NiIn3 [P42/mnm], Pb substituting for In (6-fold site), 1 in 24 / r2SCAN / lattice parameter along the a axis 6.863 Å / unit-cell edge length c 7.239 Å / average nearest-neighbor distance at the 2-coordinate dopant site 2.716 Å / per-atom volume change ΔV/V$_0$ 0.925 %
Ca$_5$SbP$_2$ [I4/mcm, No. 140] / r2SCAN / lattice parameter along the a axis 7.926 Å / unit-cell edge length c 13.77 Å
Cs$_2$GeF$_2$Cl$_4$ [I4/mmm, No. 139] / r2SCAN / lattice parameter along the a axis 7.055 Å / unit-cell edge length c 10.29 Å
Co$_4$Ni [I4/m, No. 87] / PBEsol / lattice parameter along the a axis 5.460 Å / unit-cell edge length c 3.475 Å / theoretical density 9.438 g cm⁻³ / average nearest-neighbor distance 2.437 Å / shortest interatomic distance 2.435 Å
WSTe, As dopant on a S site (As$_{S}$) in a sheet, 1 in 12 / r2SCAN / lattice parameter along the a axis 3.373 Å / b lattice parameter 5.815 Å / thickness between the outermost atoms 3.663 Å / average nearest-neighbor distance at the 3-coordinate dopant site 2.570 Å / areal strain based on area per atom 0.427 %
monazite-type BiPO$_4$, Ge dopant on a P site (Ge$_{P}$), 1 in 4 / r2SCAN / lattice parameter along the a axis 6.562 Å / b lattice parameter 7.101 Å / unit-cell edge length c 8.095 Å / average nearest-neighbor distance at the 4-coordinate dopant site 1.757 Å / per-atom volume change ΔV/V$_0$ 2.247 %
SrHfV2O8 [C2/m], S substituting for O (site 2 of 3), 1 in 32 / HSE06 / lattice parameter along the a axis 8.967 Å / b lattice parameter 5.705 Å / unit-cell edge length c 7.385 Å / mean distance between the dopant and the closest atom 2.112 Å / per-atom volume change ΔV/V$_0$ 1.417 %
K2Pb2Ge2O7 [P-3] / r2SCAN / lattice parameter along the a axis 5.785 Å / unit-cell edge length c 7.916 Å